compound	space group	system	theory	remark	result	experiment
rhombohedral NaClF2	R-3m	-	PBEsol	-	formation energy from the elements -1.54 eV per atom	-
orthorhombic CdBeSeS	Pmm2	-	PBEsol	-	cell parameter a 3.751 Å; lattice constant b 3.830 Å; c-axis length 5.679 Å; crystal density 4.731 g/cm3; mean nearest-neighbour distance 2.274 Å	-
NbW	P4/mmm	-	PBEsol	-	crystal density 13.66 g/cm3; mean nearest-neighbour distance 2.667 Å; cell parameter a 2.667 Å; c-axis length 4.729 Å; ⟨d⟩ from the Nb site to its 12 NNs 2.906 Å	-
rhombohedral SnCdO3	R32	-1.5% biaxial strain in the (11-20) plane	PBE	doubtful	directionally averaged hole effective mass (harmonic mean) 1.399 mₑ	-
L12 Ni3Mn	Pm-3m	-	LDA	-	average DOS within approximately ±0.2 eV of the Fermi level 1.310 states/eV per atom; spin polarisation of the electronic states near the Fermi level 22.84 %; max. atomic spin moment ms 2.776 μB	ordered moment 3.2 μB (for Mn, ordered alloy)
omega-Ti	-	+2% biaxial strain in the (10-10) plane	r2SCAN	without LO-TO splitting	highest optical phonon frequency at Γ 226 cm-1	-
trigonal Al2Tl2SSe3	P3m1	-2.4% uniaxial strain along [1-100]	PBE+D3(BJ)	-	elastic strain energy 3.246 meV per atom; uniaxial stress (tension positive) -1.608 GPa	-
cubic TlTi3C	Pm-3m	-	PBE	-	formation energy from the elements -0.49 eV per atom	-
Sr2RuO2S2	Imm2	-1% biaxial strain in the (001) plane	r2SCAN	-	elastic strain energy 2.762 meV per atom; mean in-plane stress σ∥ (positive = tensile) -2.282 GPa	-
hexagonal TaMo3S8	P-6m2	-	PBE+D3(BJ)	-	volume per atom 17.6 Å^3/atom	-
tetragonal NbTiSr2O6	I4/m	+3% biaxial strain in the (001) plane	PBEsol	-	average DOS within approximately ±0.2 eV of the Fermi level 0.230 states/eV per atom	-
monoclinic LiO3Cl	P21/m	-	HSE06@PBE	-	theoretical minimum direct band gap 6.801 eV	-